Computed values

We ran TASK on Sr$_{4}$GeN$_{4}$ (space group P2$_{1}$/c) and found that its calculated smallest vertical gap minus fundamental gap at the TASK level is 0.07 eV.
We ran TASK on CaIr$_{2}$P$_{2}$ (space group P3$_{2}$21) and found that its calculated smallest vertical gap minus fundamental gap at the TASK level is 0.00 eV.
We ran TASK on Cd4ZnS5 (space group R3m) and found that its calculated smallest vertical gap minus fundamental gap at the TASK level is 0.00 eV.
We ran TASK on AgZn$_{2}$InS$_{4}$ (space group I$\bar{4}$) and found that its calculated smallest vertical gap minus fundamental gap at the TASK level is 0.00 eV.
When aluminium telluride (space group Cc) is calculated with TASK, the calculated smallest vertical gap minus fundamental gap at the TASK level is 0.07 eV.
When CsBaBr3 (space group R3c) is calculated with TASK, the calculated smallest vertical gap minus fundamental gap at the TASK level is 0.00 eV.
We ran TASK on cubic antiperovskite Mg$_{3}$AsN and found that its calculated smallest vertical gap minus fundamental gap at the TASK level is 0.00 eV.
We ran TASK on ZnBe$_{2}$S$_{3}$ (space group Cc) and found that its calculated smallest vertical gap minus fundamental gap at the TASK level is 0.24 eV.
When Ca2PtN2 (space group Immm) is calculated with TASK, the calculated smallest vertical gap minus fundamental gap at the TASK level is 0.82 eV.
We ran TASK on zircon-type terbium vanadate (remark: 4f levels left out) and found that its calculated smallest vertical gap minus fundamental gap at the TASK level is 0.00 eV.
We ran TASK on chalcopyrite MgSnAs2 (space group I-42d) and found that its calculated smallest vertical gap minus fundamental gap at the TASK level is 0.00 eV.
We ran TASK on Li$_{2}$CaSiS$_{4}$ (space group I$\bar{4}$2m) and found that its calculated smallest vertical gap minus fundamental gap at the TASK level is 0.00 eV.
We ran TASK on Ca$_{3}$Ga$_{2}$N$_{4}$ (space group C2/c) and found that its calculated smallest vertical gap minus fundamental gap at the TASK level is 0.00 eV.
We ran TASK on SrMg2N2 (space group P-3m1) and found that its calculated smallest vertical gap minus fundamental gap at the TASK level is 0.32 eV.
When Si$_{2}$BP (space group I$\bar{4}$2d) is calculated with TASK, the calculated smallest vertical gap minus fundamental gap at the TASK level is 0.00 eV.
When chalcopyrite Ga$_{0.5}$Al$_{0.5}$As is calculated with TASK, the calculated smallest vertical gap minus fundamental gap at the TASK level is 0.00 eV.
We ran TASK on 3C-SiC (space group F-43m) and found that its calculated smallest vertical gap minus fundamental gap at the TASK level is 3.55 eV.
We ran TASK on Zn2GeS4 (space group I-4) and found that its calculated smallest vertical gap minus fundamental gap at the TASK level is 0.09 eV.
When ZnAl2GeN4 (space group I-42m) is calculated with TASK, the calculated smallest vertical gap minus fundamental gap at the TASK level is 0.00 eV.
We ran TASK on schiavinatoite (NbBO$_{4}$) and found that its calculated smallest vertical gap minus fundamental gap at the TASK level is 0.02 eV.
When tin(IV) selenide (space group R$\bar{3}$m) is calculated with TASK, the calculated smallest vertical gap minus fundamental gap at the TASK level is 0.25 eV.
When strontium thiogallate (space group Cccm) is calculated with TASK, the calculated smallest vertical gap minus fundamental gap at the TASK level is 0.08 eV.
We ran TASK on Sc$_{3}$GaO$_{6}$ (space group R$\bar{3}$) and found that its calculated smallest vertical gap minus fundamental gap at the TASK level is 0.08 eV.
When spinel CdSc$_{2}$Se$_{4}$ is calculated with TASK, the calculated smallest vertical gap minus fundamental gap at the TASK level is 0.00 eV.
We ran TASK on CuHg$_{2}$InS$_{4}$ (space group Pmn2$_{1}$) and found that its calculated smallest vertical gap minus fundamental gap at the TASK level is 0.00 eV.
We ran TASK on fluorosulfonyl azide (space group P2$_{1}$2$_{1}$2$_{1}$) and found that its calculated smallest vertical gap minus fundamental gap at the TASK level is 0.03 eV.
We ran TASK on KAlSb4 (space group Pnma) and found that its calculated smallest vertical gap minus fundamental gap at the TASK level is 0.00 eV.
When CaCdSeS (space group P3m1) is calculated with TASK, the calculated smallest vertical gap minus fundamental gap at the TASK level is 0.00 eV.
We ran TASK on ZnIn$_{2}$GeN$_{4}$ (space group Pc) and found that its calculated smallest vertical gap minus fundamental gap at the TASK level is 0.00 eV.
When chalcopyrite magnesium germanium phosphide is calculated with TASK, the calculated smallest vertical gap minus fundamental gap at the TASK level is 0.15 eV.
We ran TASK on zinc-blende magnesium selenide and found that its calculated smallest vertical gap minus fundamental gap at the TASK level is 0.00 eV.
We ran TASK on germanium(IV) sulfide (space group P4$_{2}$/nmc) and found that its calculated smallest vertical gap minus fundamental gap at the TASK level is 0.23 eV.